Calculated properties

We ran PBEsol ΔSCF on r2SCAN+rVV10 geometries on a Cl atom (bonded to Zn of the surface; accepting an H bond from O) of reacted SiHCl3 (split into Cl2HSi (on O) and Cl (on Zn)) on hydroxylated wurtzite ZnO(0001), with 5.6 bridging OH per nm² (coverage 0.92 per nm²) (remark: its lab check passed, but had no case like this; the slab has an unscreened polarization field; the slab's own field lowers the top's lines by roughly 0.2 eV against the substrate's; other products may be lower) and found that its Cl 2p3/2 core ionization energy (relative to the vacuum level of the surface with no adsorbate, calibrated using one experimental peak) is 201.32 eV. When an In atom (with a share of the trapped electrons; neighbours O at 2.16, 2.20, 2.25 and 2.29 Å; nearest metal Ga at 2.70 Å; 5.56 Å from the defect) at an O vacancy holding one H (charge -1; as H on metal; the missing O was bonded to 2 In, 1 Ga and 1 Zn; nearest metals In at 2.0 Å, In at 2.2 Å, Zn at 2.5 Å, Ga at 3.0 Å and Zn at 3.1 Å) in amorphous mixed oxide of indium, gallium and zinc in the atomic proportions 2:1:3 is calculated with r²SCAN (remark: such values missed their lab check, which had only other elements; a learned potential made the glass; metals trap two of the electrons, and in HSE06 such forms are almost never as stable as charge +1; the sign means little, as η is near 1), the indium-115 quadrupolar coupling C_Q is 235 MHz and the asymmetry parameter of the nuclear quadrupole interaction is 0.96. When Zr on In's site in zinc-blende InP in F-43m (in its lowest form at each charge) is calculated with r²SCAN, the relaxation volume (charge state +1, electron reservoir at the VBM) is 3.8 Å³, the relaxation volume ΔV$_{rel}$ of the +1 charge state, Fermi energy at the conduction band edge is 17.5 Å³, the formation energy shift per percent of tensile biaxial (001) strain, q = +1, at E$_F$ = E$_V$ is -15 meV/% and the dE_f/dε (uniaxial stress ∥ [110], tensile ε > 0, q = +1, E$_F$ = E$_{VBM}$) is -7 meV/%. We ran ωB97X-D3(BJ) on the reactant-complex minimum on the gas-phase potential energy surface for the protolysis Ti(CH$_3$)Cl$_3$ + HN(CH$_3$)$_2$ → Ti(N(CH$_3$)$_2$)Cl$_3$ + CH$_4$ (spin singlet) and found that its separation of the hydrogen and carbon atoms between which the reaction forms a bond is 2.89 angstrom and its Mayer bond index of the H-C bond that the reaction creates is 0.00. We ran ωB97M-V/SMD//B3LYP-D4 on the second transition state in the aqueous cleavage of the Si-N bond of Si(OSiH3)2(NH2)-NHSiH3 (a cluster model of silicon oxynitride) by OH⁻ with N(CH3)4⁺ (3 further explicit waters, etchant at 1 mol/L, its parts already together, associative path; at this point: Si-N breaks and 2 H transfers) and found that its Wiberg bond index (WBI) for the Si-N bond to the departing group is 0.47, its partial charge on the central Si from IAO population analysis is 1.77 e and its q$_{IAO}$(leaving N) is -1.05 e. When Cl on O's site next to La on Zr's site in monoclinic ZrO2 in P21/c (charge +1, spin 1/2, on the O site with 3 Zr at a mean 2.09 Å, about C1 symmetry, nucleus: Cl with 2 O at 2.35 to 2.68 Å, 3 Zr at 2.49 to 2.97 Å and 1 La at 2.84 Å, part of the defect, 2.35 Å from the atom with the most spin) is calculated with r2SCAN on HSE06 geometries (remark: this charge is never the stable one; the sign means little, as η is near 1), the ³⁵Cl NQCC is -20.5 MHz. When a ferroelectric Pca2_1 Hf$_{0.5}$Zr$_{0.5}$O$_2$(001) film sandwiched between Zr-terminated ZrB$_2$(0001) electrodes under short-circuit conditions (8 cation planes thick, ordered alloy, AlB2-type ZrB2 strained to fit the film, abrupt single-domain model, polarization counted from cubic fluorite, polarized from bottom to top, with one O moved from the film's outermost layer into the electrode at the bottom interface, one per 79 Å², neutral cell, planes counted from the interface that the polarization points away from) is calculated with r2SCAN+rVV10 (remark: not checked against measurements; the film became distorted at an interface), the DOS(E$_F$) of cation plane 7 is 0.067 per eV per cation and the DOS(E$_F$) of cation plane 8 is 0.25 per eV per cation. When indium-site lithium (LiIn) in InAl$_3$P$_4$ in P$\bar{4}$3m (ordered phase of the alloy) is calculated with r²SCAN, the QTAIM charge of the Li atom with the defect in the -2 charge state is 0.85 e. We ran r2SCAN with HSE06 band edges on the palladium interstitial (Pd$_{i}$) in tetragonal lead titanate in P4mm (atoms exchanged with reservoirs of the pure elements) (remark: a lower state may be missing; not checked against measurements) and found that its formation energy (E$_F$ = E$_g$/2) is 2.46 eV and its thermodynamically stable charge state at E$_F$ = E$_{VBM}$ + E$_g$/2 is 2 e. We ran HSE06 on r2SCAN geometries on a Zn atom (bonded to 5 O; 3.72 Å from the defect) at an O vacancy holding one H (charge -1; as H on metal; the missing O was bonded to 2 In, 1 Ga and 1 Zn; nearest metals Ga at 1.6 Å, In at 2.1 Å, In at 2.2 Å, Zn at 2.9 Å and Zn at 3.0 Å) in amorphous mixed oxide of indium, gallium and zinc in the atomic proportions 3:2:1 (remark: such values missed their lab check; a learned potential made the glass; it may ionize in a larger cell; metals trap two of the electrons, and in HSE06 such forms are almost never as stable as charge +1) and found that its ⁶⁷Zn C_Q is 7.0 MHz. We ran transition-state theory on r2SCAN+rVV10 on one Ar atom in amorphous hydrogenated silicon with 10 at.% hydrogen content (simulated as H$_{12}$Si$_{108}$) (at one cell's bottleneck, in a ring of 11 Si atoms, centred 2.18 Å from the nearest atom of the undisturbed glass, closest contact Ar to Si 2.61 Å) (remark: not checked against measurements; a learned potential made the glass; uncertain by an order of magnitude or more; a real film may be far more permeable) and found that its common logarithm of that cell's permeation coefficient in mol/(m s Pa) for a dilute gas at 25 °C is -103.8, its common logarithm of that cell's permeation coefficient in mol/(m s Pa) for a dilute gas at 200 °C is -70.8 and its common logarithm of that cell's permeation coefficient in mol/(m s Pa) for a dilute gas at 400 °C is -54.1. When gallium-site zinc next to the hydrogen interstitial (Zn$_{Ga}$–H$_{i}$) in β-gallium oxide (charge state +1, total spin 1/2, Ga site with CN = 4 (avg. Ga–O 1.84 Å), point group ≈ C1) is calculated with PBEsol on HSE06 geometries, the total net spin on gallium atoms is -0.01 electrons, the total net spin on hydrogen atoms is 0.00 electrons, the total net spin on oxygen atoms is 1.00 electrons and the total net spin on zinc atoms is 0.01 electrons. When gaseous LaH(iPr)2 (name: hydridodiisopropyllanthanum) is calculated with ωB97X-D3(BJ), the La partial atomic charge (Hirshfeld) is 0.66 e, the net Hirshfeld charge on the single-atom hydrogen ligand of the central lanthanum is -0.30 e and the Hirshfeld charge on each isopropyl ligand is -0.18 e. We ran r2SCAN+rVV10 on AbbA BaaB AccA CaaC-stacked 4-layer GaS (site order: bottom to top, uppercase = anion) (remark: not checked against measurements) and found that its valence-band maximum (VBM) energy referenced to the upper vacuum level, at a fraction 0.07 of the path from Γ to K is -5.979 eV, its projected weight of the highest-energy valence band state on layer 1 from the bottom is 13 %, its projected weight of the highest-energy valence band state on layer 2 from the bottom is 36 %, its projected weight of the highest-energy valence band state on layer 3 from the bottom is 38 %, its projected weight of the highest-energy valence band state on layer 4 from the bottom is 13 % and its CBM at M vs. vacuum (top surface) is -3.901 eV. When a C atom (in a molecule with no bond to the surface; bonded to H and 2 N) of intact adsorbed imidazole on α-cristobalite SiO$_2$(101) surface with 2.4 OSi(CH3)3 and 2.4 OH groups per nm² (surface coverage 0.61 nm⁻²) is calculated with r2SCAN on r2SCAN+rVV10 geometries (remark: one of several forms of this termination), the net Bader charge of the carbon atom in the ground state is 1.04 e, the Q$_{Bader}$ of C (final state, incl. core-hole charge) is -0.21 e and the increase in the adsorbate's Bader electron population with the core hole (an overestimate of the charge transfer) is 0.10. We ran rev-vdW-DF2 on the elementary step CH$_3$NH$_2$* → CH$_3$* + NH$_2$* over Mo/Si-terminated MoSi$_2$(110) (tetragonal phase) and found that its C–N distance in the transition state, breaking bond is 1.98 angstrom, its magnitude of the imaginary vibrational wavenumber at the saddle point, slab kept rigid is 724 cm⁻¹, its net Bader charge of the adsorbate at the transition state is -0.30 e and its zero-point energy contribution to the forward activation barrier is -0.15 eV.